r2SCAN meta-GGA run on Sr2ZnPtO6 (R-3) finished: u_rms,∥c(Sr, 298 K) = 0.095 Å, r.m.s. amplitude of thermal vibration of Sr transverse to the c-axis at T = 298 K = 0.095 Å, u_rms,∥c(Zn, 298 K) = 0.077 Å, r.m.s. amplitude of thermal vibration of Zn transverse to the c-axis at T = 298 K = 0.077 Å, u_rms,∥c(Pt, 298 K) = 0.062 Å, r.m.s. amplitude of thermal vibration of Pt transverse to the c-axis at T = 298 K = 0.061 Å
r²SCAN+rVV10 run on C7H3N2NaO6 (P3121) finished: u_rms,∥c(N, 298 K) = 0.160 Å, r.m.s. amplitude of thermal vibration of N transverse to the c-axis at T = 298 K = 0.166 Å, u_rms,∥c(H, 298 K) = 0.208 Å, r.m.s. amplitude of thermal vibration of H transverse to the c-axis at T = 298 K = 0.202 Å